* one Bi atom on free-standing monolayer InSe with one Se vacancy in the upper face, where it lands from below: r2SCAN+rVV10 Bader charge of Bi 0.34 e, m_Hirshfeld(Bi) 0.79 μ_B, total magnetization 1 μ_B, shortest Bi–Se interatomic distance 2.66 Å, shortest Bi–In interatomic distance 2.86 Å
* peroxide defect formed by hole self-trapping (charge state +2) in amorphous In-Ga-Zn-O (In:Ga:Zn = 1:4:1), within a few Å of an O site at EV, initially d(O–Ga) = 1.82, 1.91 Å and d(O–In) = 2.10 Å: DFT-r2SCAN (remark: a learned potential made the glass; not checked against measurements, and a related check on crystals missed; a single hole may be bound too weakly; one site in one model; includes a lasting rearrangement of the glass) (2+/+) charge transition level below the CBM 1.51 eV, (2+/+) charge transition level above the VBM 0.37 eV
* hydroxylated m-ZrO2(-111) with 4.5 × 10¹⁴ bridging OH/cm², tetrakis(dimethylamido)hafnium adsorbed on a full inhibitor layer of aniline (bound by aniline + OH* → C6H6N* + H2O; 2.3 per nm²), less one molecule per cell,, cell footprint 1.33 nm², gas pressure set to 10 Pa: transition-state theory on optB88-vdW//r2SCAN+rVV10 (remark: not checked against measurements; with estimated vibrations) log10 of the equilibrium fractional coverage by the intact molecule at 250 °C, ignoring reactions -3.2
* SiO2 on (001) silicon, Si atom (bonded to 4 O at 1.57 to 1.66 Å; bonded to the added O; 3.2 Å into the amorphous SiO2 from the interface) at a Si dangling bond (backed by three O) with added O (charge -1; 3.0 Å into the amorphous SiO2 from the interface) in a stack: PBEsol ΔSCF on HSE06 geometries (remark: atoms' shifts narrowly missed their lab check; one small model of the interface; a bond of the stack has broken; the frozen core made Si's shifts 12% too large in test molecules; includes this model's interface dipole) Si 2p CLS vs. the average BE inside defect-free Si 2.29 eV, initial-state contribution to the Si 2p core-level shift relative to the mean line position inside the defect-free Si 0.06 eV, final-state contribution to the Si 2p core-level shift relative to the mean line inside defect-free Si 2.23 eV
* clean (0001)-oriented α-Al2O3 surface, N atom (bonded to 2 C and Si, and to Al of the surface) of intact adsorbed SiH3(NiPr2), 0.73 nm⁻² coverage: r2SCAN ΔSCF on r2SCAN+rVV10 geometries (remark: its lab check passed, but had no case like this; at best metastable, as a reacted form is lower) BE(N 1s) relative to E_vac of the surface prior to adsorption (single-line experimental calibration) 404.59 eV
* a-InGaZnO4 at a low density of 5.24 g/cm³, O atom (bonded to 1 In, 1 Ga and 1 Zn; 3.05 Å from the defect) at interstitial H (charge -1; as a hydroxyl; nearest metals Ga at 2.4 Å, Zn at 2.5 Å, Ga at 3.1 Å, Ga at 3.6 Å and Zn at 3.6 Å): LAK on r2SCAN geometries (remark: such values missed their lab check; a learned potential made the glass; it may ionize in a larger cell; metals trap two of the electrons, and in HSE06 such forms are almost never as stable as charge +1; includes a lasting rearrangement of the glass) nuclear quadrupole coupling constant C_Q of ¹⁷O 5.16 MHz
* B at the coincidence interface of Mo(110) with TiN(001), one solute atom per 0.84 nm², matched at 12:10 surface cells, rotated by 26.2°, TiN strained by -1.9% and -4.1%: DFT-r2SCAN (remark: not checked against measurements; an idealized interface, with no sites tried inside the TiN; the fracture surfaces are metastable) surface segregation energy of an interstitial solute from bulk Mo onto the Mo fracture surface (< 0 when bound) -2.95 eV
* ZnO:Li,In (8.33 and 8.33 cat%, respectively), layered hexagonal structure with the layers fixed flat, cell and ions relaxed to zero stress, single Zn40Li4In4O48 SQS cell: r2SCAN+rVV10 effective coordination number of Zn 4.3, average bond distance of Zn to its bonded neighbors 2.021 Å, effective coordination number of Li 4.1, average bond distance of Li to its bonded neighbors 2.045 Å, effective coordination number of In 4.8, average bond distance of In to its bonded neighbors 2.095 Å
* polar orthorhombic (Pca21) HfO2 with Sr on 3.12% of the cation sites and compensating vacancies on 1.56% of the O sites, (111) film at -1% biaxial strain, one quasi-random Hf31SrO63 cell, uniform polarization reversal with the polar and spacer layers swapping roles: r2SCAN+rVV10 (remark: not checked against measurements) switching barrier Eb 77.5 meV per formula unit, energy of the switched state referenced to the as-built state, dopants staying on the same sites 28.3 meV per formula unit, spontaneous polarization Ps (half the switched charge along c) 51.5 μC cm⁻², spontaneous polarization Ps perpendicular to the film plane 30.3 μC cm⁻²
* the gas-phase ion-pair formation e⁻ + SnMeCl → SnMe⁺ + Cl⁻ + e⁻: r2SCAN-D4//ωB97X-D3(BJ) (remark: not checked against measurements) thermochemical threshold Eth(0 K) 7.32 eV
* isolated neutral Ag–Pt atom pair, vs. Ecm, classical scattering on the repulsive part of V(r), lowest state found: scalar-relativistic r2SCAN (remark: not checked against measurements) σMT(E = 100 eV) 5.41 Å², σMT(E = 300 eV) 3.56 Å², σMT(E = 1000 eV) 2.08 Å², σMT(E = 3000 eV) 1.18 Å²
* an isolated pair of neutral V and Rb atoms, lowest electronic state found: scalar-relativistic r2SCAN highest occupied orbital eigenvalue εH at 0.6 Å -4.41 eV, highest occupied orbital eigenvalue εH at 0.7 Å -4.13 eV, highest occupied orbital eigenvalue εH at 0.8 Å -4.44 eV, highest occupied orbital eigenvalue εH at 0.9 Å -4.58 eV, highest occupied orbital eigenvalue εH at 1 Å -4.48 eV, highest occupied orbital eigenvalue εH at 1.1 Å -4.44 eV
* hydrogenated amorphous silicon carbonitride (SiCN:H) with 39% H (modelled as Si36N22C28H54), reaction Si-CH3 + H2 → Si-H + CH4 of one molecule with one Si-CH3 bond, mean over 3 typical bonds: rev-vdW-DF2 on r2SCAN+rVV10 geometries (remark: the same calculation in r2SCAN+rVV10 missed its lab check on reaction energies; the glass is a bond-switching model) reaction energy (relative to the gas-phase molecule and pristine glass, by-product in the gas phase, negative if exothermic) -0.19 eV
* α-cristobalite SiO2(101) with 4.9 single silanols per nm², band of the rock of CH3 bonded to N (the 4th highest in wavenumber of 5 such; 4 modes per cell) at the reacting site after the step O-H* + SiMe2(NMe2)2 → O-SiMe(NMe2)2* + CH4, 1.6 nm² cell: r2SCAN+rVV10 (remark: the product may have lower forms) contribution of the assigned motion to the band 77 %
* pristine RuAl (110) facet, surface Ru atom (bonded to 6 Al and 4 Ru, and to Cl of the adsorbate; level with the adsorbate-free surface's top heavy atom; one of 2 alike) beside reacted SOCl2 (split into OS (on Al and Ru) and 2 × Cl (on Al and Ru)), 1.00 nm⁻² coverage: r2SCAN ΔSCF on r2SCAN+rVV10 geometries (remark: its lab check passed, but had no case like this; its calibration, in a metal, may not carry over; other products may be lower) ruthenium 3d5/2 electron binding energy below the Fermi level after calibration against a single experimental peak 278.64 eV
* aqueous cleavage of the Si-O bond of Si(OH)-O at a corner of the prism Si6O9, on the edge between its two triangles, whose other corners bear H (a cluster model of SiO2) by HF, 1 M etchant, 3 more waters treated explicitly, associative channel, distinct from the lowest-lying path found: ωB97M-V/C-PCM//B3LYP-D4 (remark: this method missed its lab check) effective activation Gibbs energy at 25 °C (maximum rise above the lowest preceding minimum, reactants included) 65.0 kJ/mol